DFT results

| compound | system | theory | remark | initial-state C 1s binding-energy shift caused by the defect (one atom 0.7 Å from the defect's centre) [eV] | initial-state Si 2p binding-energy shift caused by the defect (one atom 2.1 Å from the defect's centre) [eV] | initial-state Si 2p binding-energy shift caused by the defect (one atom 2.2 Å from the defect's centre) [eV] | initial-state Si 2p binding-energy shift caused by the defect (one atom 2.3 Å from the defect's centre) [eV] | initial-state O 1s binding-energy shift caused by the defect (one atom 2.6 Å from the defect's centre) [eV] | initial-state O 1s binding-energy shift caused by the defect (one atom 2.8 Å from the defect's centre) [eV] |
|---|---|---|---|---|---|---|---|---|---|
| 4H-SiC(11-20)/SiO2 interface structure | C dangling bond (backed by three Si) with added F (charge 0; 0.2 Å into the 4H-SiC from the interface; nearest its centre are C at 0.7 Å, F at 0.7 Å and Si at 2.1 Å) in a stack | PBEsol on HSE06 geometries | atoms' shifts narrowly missed their lab check; one small model of the interface | 1.81 | 0.00 | -0.02 | 0.05 | 0.01 | -0.22 |